Computed values

crystal, space group, system, functional, remark, result
"SiO2(101) (α-cristobalite, 4.9 single silanols/nm²)", -, "reaction O-SiH2(SiH3)* + NH3 → O-SiH2(NH2)* + SiH4 (co-reactant's ligand exchange; following O-H* + Si3H8 → O-SiH2(SiH3)* + SiH4; the grafted Si is bonded to one O of the surface), 1.63 nm² supercell", r2SCAN+rVV10, charges from the smooth valence density, Bader charge on the reacting N atom in the transition state -1.55 e; Bader charge on the reacting H atom in the transition state 0.53 e
"layered hexagonal AlN alloyed with Ca and Zr (16.7% and 16.7% of the cation sublattice, respectively), flat layers imposed", -, "film constrained in plane to the (0001) net of the wurtzite phase, equibiaxial strain +2%, alloy modeled by one Al32Ca8Zr8N48 SQS", HSE06 on r2SCAN+rVV10 geometries, not checked against measurements, "valence band offset (this phase's VBM minus the wurtzite film's, aligned on the anions) 0.42 eV; anion-aligned CBM shift from the wurtzite film -0.55 eV"
GeSi3, P-4m2, "Ag on Ge's site, an ordered alloy", DD-RSH-CAM, this method missed its lab check on levels, "E_ZPL (electron capture, initial charge +1) 0.57 eV; relaxation energy for electron capture in charge state +1 0.11 eV; average vibrational quantum for electron capture by a centre of charge +1 29 meV; Huang–Rhys factor (lower bound) for electron capture in the +1 charge state 3.7; classical barrier height E_b for radiationless electron capture at defect charge +1 0.49 eV; peak emission energy E_em for electron capture at charge +1 (if radiative) 0.46 eV"
Al1 N1 Ti2, P63/mmc, "interstitial F (F_{i}), most stable position, F coordination: 3 Al + 2 Ti, F precursor: HF, by-product: H2", r2SCAN+rVV10 on rescaled r2SCAN geometries, not checked against measurements, solution energy E_sol excluding zero-point energy 0.05 eV; energy of solution corrected for zero-point vibrations using r2SCAN frequencies -0.01 eV
non-crystalline SiOₓ of composition x = 1.75 (Si40O70 cell), -, "reaction Si-Si + HCl → Si-Cl + H-Si of one molecule with one Si-Si bond, for one 2.29 Å bond taken as typical, between an attacked Si with 3 O and 1 Si nearest neighbours and a leaving Si with 3 O and 1 Si at 108°, 109° and 111° to the bond", r2SCAN+rVV10, the glass is a bond-switching model, ZPVE contribution to the reactant-complex energy (w.r.t. the infinitely separated molecule and glass) 0.04 eV; zero-point energy correction to the reaction energy (relative to the free gas and the empty glass) 0.11 eV
TiAl3, I4/mmm, "Cr on Ti's site, rich limits set by the pure elements or spontaneous vacancies, ignoring other compounds", PBEsol on r2SCAN geometries, not checked against measurements, "Cr impurity formation energy in the Ti-rich limit, referenced to bulk Cr 1.22 eV; Cr impurity formation energy in the Al-rich limit, referenced to bulk Cr -0.40 eV"
"OH-terminated m-HfO2(-111) (terminal OH: 2.3 nm⁻², bridging OH: 2.3 nm⁻²)", -, "adsorbed product of the step O-H* + Ta(NMe2)5 → O-Ta(NMe2)4* + HNMe2, areal coverage of 0.76 per square nanometer", r2SCAN on r2SCAN+rVV10 geometries, the product may have lower forms, adsorption-induced vacuum level shift ΔE_vac (relative to the surface without adsorbate) -0.84 eV
amorphous Ga-Zn oxide (Ga:Zn = 5:1), -, "Ga atom (bonded to 5 O; 3.49 Å from the defect) at interstitial H (charge -1; as H on metal; nearest metals Zn at 1.7 Å, Ga at 1.7 Å, Zn at 2.8 Å, Ga at 3.1 Å and Ga at 3.1 Å)", r²SCAN, "not checked against measurements; a learned potential made the glass; usually not the lowest form at this charge; without the cell's charged background, about 0.2 eV higher per unit of positive charge; with the core hole its sign may differ", initial-state Ga 1s core-level shift (CLS) from the mean Ga binding energy in the defect-free film -0.26 eV; initial-state Ga 1s core-level binding energy shift relative to the same atom in the defect-free structure -0.31 eV
uncovered (110) face of molybdenum, -, "band of the rock of CH3 bonded to C (mixed with the torsion of CH3 bonded to C; skeletal bend at CH bonded to two C and N; the 8th highest in wavenumber of 8 such; one mode per cell) at the reacting site after the step SiH3(NiPr2) → SiH3* + NiPr2*, cell area 1.1 nm²", rev-vdW-DF2, not checked against measurements; the product may have lower forms, per-cell infrared absorption intensity for light polarized normal to the surface 0.0 km/mol
cleavage of the Sn–O bond by H3PO4 in water for the Sn(OH)3-OSn(OH)3 cluster model of SnO2, -, "1 M etchant, 4 more waters treated explicitly, bond from the metal to the incoming group forms first", ωB97M-V/C-PCM//B3LYP-D4, "this method missed its lab check; includes the metal's uptake of water; the metal may hold too few waters; forms with a further bridge, which can be much lower, were left out", Gibbs energy change ΔG for forming the prereaction complex from the separated reactants at 25 °C -109.1 kJ/mol; G(TS1) − G(separated reactants) for Sn–O formation at 25 °C -81.4 kJ/mol; Gibbs free energy change from the separated reactants to the bond-intact intermediate bearing a new non-water ligand on the metal center at 25 °C -131.8 kJ/mol; Gibbs free energy of the product complex relative to the separated reactants at 25 °C -109.3 kJ/mol
antipolar Pbca-Hf0.5Zr0.5O2 with 12.5% of the host cations replaced by aluminum and 6.25% by tungsten, -, "stress-free, Hf13Zr13Al4W2O64 SQS supercell, one configuration", r2SCAN+rVV10, not checked against measurements, shortest edge length of the pseudo-cubic unit cell 4.962 Å; second-longest pseudocubic lattice parameter 5.021 Å; longest pseudocubic lattice constant 5.187 Å
pristine anatase TiO2(001), -, "etch step *TiF3 + HF(g) → *TiF3-F + H (on 1 OH) (HF splitting its H-F bond; once the site has reacted with 3 HF), 1.28 nm² surface cell", r2SCAN+rVV10, "the surface is metastable, as it has a lower form", "r(Ti-F) at the TS, bond formed 2.69 Å; F-H separation at the saddle point (bond broken in the reaction) 0.98 Å; lower bound for the TS imaginary mode (magnitude) 68 cm^-1"
an O vacancy near the interface of orthorhombic HfO2(100) on amorphous SiO2, -, "3.0 Å into the orthorhombic HfO2 from interface 2, at a site bonded to 4 Hf", HSE06, one site in one model; this method missed its lab check, "Fermi energy, from the orthorhombic HfO2 VBM, at which charge states 0 and -2 are equally stable 5.22 eV; (0/-2) transition level below the conduction band minimum of orthorhombic HfO2 0.81 eV; 0/-2 trap level above the valence band edge of amorphous SiO2 5.63 eV; energy from the 0/-2 transition level up to the amorphous SiO2 CBM 1.84 eV"
As6 Cd2 La3, C2/m, "structure optimized with r2SCAN, axes chosen so that a > c > b", HSE06, -, resistivity-mean free path product ρλ in the constant-λ approximation (from the orientationally averaged conductivity) 35.8 ×10⁻¹⁶ Ω m²
a regular Si atom (as a self-trapping site) near the interface of amorphous SiO2 on amorphous InGaZnO4, -, "0.1 Å into the amorphous InGaZnO4 from interface 2, at a site bonded to 4 O, Fermi level at the VBM of amorphous InGaZnO4", HISS, one site in one model; not checked against measurements, formation energy for charge 0 with the neutral as-built site as zero 0.00 eV
amorphous In-Zn-O with In:Zn = 1:3, -, "Zn atom (bonded to 4 O; 3.90 Å from the defect) (the lower in coupling of 2 such) at an O vacancy with one H 3.5 Å away (charge -1; as H on metal; the missing O was bonded to 1 In and 3 Zn; the metals nearest to the vacant site are Zn at 1.5 Å, Zn at 2.0 Å, Zn at 2.1 Å, In at 2.1 Å and In at 3.5 Å)", LAK on r2SCAN geometries, "such values missed their lab check; a learned potential made the glass; it may ionize in a larger cell; metals trap two of the electrons, and in HSE06 such forms are almost never as stable as charge +1; the sign means little, as η is near 1", ⁶⁷Zn quadrupolar coupling constant C_Q -19.3 MHz
clean rutile SnO2 (110) surface, -, "ordered monolayer of the carboxylic acid C8H8O2 (R-COOH → RCOO* + H*, R = benzyl, H* on a surface anion), molecular coverage 3.11 nm⁻², 2 per periodic cell", r2SCAN+rVV10 on rev-vdW-DF2 geometries, this kind of calculation missed its lab check; sensitive to the slab's thickness; such changes were mostly too negative, WF shift vs. uncoated substrate (flat-band vacuum-level step) -1.62 eV
Co(tmeda)Cl2(ads) + SiI3(ads) → Co(tmeda)Cl(ads) + SiClI3(ads) on CoSi2(110) with mixed Co/Si termination, -, tmeda: tetramethylethylenediamine, optB88-vdW//rev-vdW-DF2, "the same calculation in rev-vdW-DF2 missed its lab check; close to its periodic image, so may depend on the cell's size; only an estimate, as no saddle converged", activation barrier from reactants adsorbed at infinite separation 0.67 eV
amorphous InGaZnO4, -, "O atom (bonded to 2 In, 1 Ga and 1 Zn; 3.24 Å from the defect) at an O vacancy holding one H (charge -1; as H on metal; the missing O was bonded to 1 In and 2 Ga; nearest metals Ga at 1.7 Å, Ga at 1.8 Å, In at 2.4 Å, Zn at 2.8 Å and Zn at 3.2 Å)", LAK on r2SCAN geometries, "such values missed their lab check; a learned potential made the glass; metals trap two of the electrons, and in HSE06 such forms are almost never as stable as charge +1", ¹⁷O QCC (C_Q) -1.65 MHz
"cubic rocksalt (B1) AlN with magnesium and tungsten substituting 12.5% and 4.17% of the cations, respectively", -, "stress-free, Al40Mg6W2N48 SQS supercell, one configuration", r2SCAN+rVV10, this method missed its lab check, relative energy with respect to the wurtzite phase 177.3 meV per formula unit
adsorbate-free InAs(110), -, "reaction Bi (adatom) + As (top layer) → Bi (top layer) + As (adatom) (incorporation of an adatom), 1.57 nm² surface cell", RPBE//r2SCAN+rVV10, not checked against measurements, "incorporation energy, with negative values meaning that incorporation is favored 0.47 eV"
amorphous 1:3:2 indium-gallium-zinc oxide, -, "O atom (bonded to 2 Ga and 1 Zn; 3.10 Å from the defect) at interstitial H (charge -1; as a hydroxyl; nearest metals Zn at 2.6 Å, Zn at 2.7 Å, Ga at 2.7 Å, In at 2.8 Å and Ga at 2.9 Å)", HSE06 on r2SCAN geometries, "such values missed their lab check; a learned potential made the glass; metals trap two of the electrons, and in HSE06 such forms are almost never as stable as charge +1; the sign means little, as η is near 1", ¹⁷O QCC (C_Q) 5.60 MHz
the aqueous cleavage of the Ge-O bond of Ge(OH)3-OSiH3 (a cluster model of SiGe's oxide) by HF, -, "1 further explicit water, etchant at 1 mol/L, associative path", ωB97M-V/C-PCM//B3LYP-D4, this method missed its lab check, "Gibbs energy change ΔG for forming the prereaction complex from the separated reactants at 25 °C 27.6 kJ/mol; relative Gibbs free energy of TS1 (Ge-F bond forming and 2 H transfers, 25 °C, separated reactants set to zero) 44.8 kJ/mol; TS2 free energy vs. free reactants (2 H transfers, 25 °C) 41.7 kJ/mol; free energy of intermediate 2 (an adduct) with respect to the isolated reactants at 25 °C 16.4 kJ/mol; free energy of the third transition state (Ge-O bond breaking) with respect to the isolated reactants at 25 °C 21.7 kJ/mol; Gibbs free energy of the product complex relative to the separated reactants at 25 °C 20.9 kJ/mol"
protolysis reaction Ti(CH3)Cl3(g) + (CH3)3CNH2(g) → Ti((CH3)3CNH)(CH3)Cl2(g) + HCl(g), -, -, ωB97X-D3(BJ), -, ΔS of reaction at 1 bar and 298 K -18.9 J/(mol K); zero-point energy difference (products minus reactants) -13.5 kJ/mol
ditungsten carbide (W2C), P-31m, "Fe in solid solution, chemical-potential range limited by precipitation of the pure elements or by vacancies forming spontaneously, without other compounds as competing phases", optB86b-vdW on r2SCAN geometries, the same calculation in r2SCAN missed its lab check, "Q (V_W mechanism, equilibrium, W-rich, from the most stable site) 4.06 eV; equilibrium E_a for W-vacancy-assisted diffusion from the ground-state site, C-rich 3.98 eV"
cubic ZnS (F-43m) with I on 6.25% of the S sites (1.6×10²¹ cm⁻³), -, "periodic array of neutral dopants, at the undoped r2SCAN lattice, no spin-orbit coupling", HSE06 on r2SCAN geometries, not checked against measurements, rigid-band Fermi level above the CBM of the pristine host at the same electron density 1.219 eV; N(E_F) of the undoped host with rigid bands filled to the same electron concentration 6.5e+21 per eV per cm³
tetragonal STO, I4/mcm, "Ir replacing Ti (Ir_{Ti}), M_tot = 2 μ_B at q = +1, M_tot = 1 μ_B at q = 0", HISS + one-dimensional multiphonon theory with HSE06 coupling, "depends on the cell's size; may include a distortion of the host itself; from an extrapolated curve; other routes probably dominate; such values missed their lab check badly, and real capture can be far faster", "σ_n (direct multiphonon, 300 K, q = +1) 5.6e-18 cm²"
β-Si3N4(0001) with 6.0 NH2 and 6.0 NH per nm², -, "band of the antisymmetric Si-N stretch of N bonded to Hf and two Si (one mode per cell) at the reacting site before the step N-HfCl3* + N2H4 → N-HfCl2(NHNH2)* + HCl (earlier: HfCl4 binds at N-H and loses Cl as HCl), 1.5 nm² cell", rev-vdW-DF2, not checked against measurements, per-cell infrared absorption intensity for light polarized normal to the surface 56 km/mol
Ni(cyclo[C(CHCH3)CHCHCHCH])(EtCp) adsorbed on Al-terminated NiAl(100), -, -, RPBE//rev-vdW-DF2, the same calculation in rev-vdW-DF2 missed its lab check; a bond is so stretched that an adsorbate may be little more than its pieces, "energy of formation from Ni(s), CH4(g) and H2(g) 14.54 eV"
uncovered (0001) face of ruthenium, -, "band of the C-O stretch of CO bonded to W (the higher in wavenumber of 2 such; one mode per cell) at the reacting site after the step W(CO)6 → W(CO)5* + CO*, cell area 1.0 nm²", r2SCAN+rVV10, not checked against measurements; the product may have lower forms, per-cell infrared absorption intensity for light polarized normal to the surface 700 km/mol
intermediate in the gas-phase exchange of ligands between Pt(CH2CHCH2)2 and AlH3 to give PtH(CH2CHCH2) and AlH2(CH2CHCH2), -, "singlet state, after bond formation but before bond cleavage", r2SCAN-D4//ωB97X-D3(BJ), not checked against measurements, ΔH(298 K) relative to separated reactants -142.6 kJ/mol
polar orthorhombic (Pca21) ZrO2 with La on 12.5% of the cation sites and Mo on 6.25% of the cation sites, -, "no applied stress, one quasirandom Zr26La4Mo2O64 supercell, single-domain homogeneous reversal by way of the T phase (P4_2/nmc)", LDA, not checked against measurements; the tetragonal structure is distorted, "energy of the switched state referenced to the as-built state, dopants staying on the same sites -4.6 meV per formula unit; P_s along c (ΔP/2) 42.2 μC/cm²"